Crystal; Space group; Method; Unit-cell edge length a [Å]; Cell parameter along the b axis [Å]; Cell parameter along the c axis [Å]
HfZrBi; Pnma; r2SCAN; 7.510; 3.953; 9.501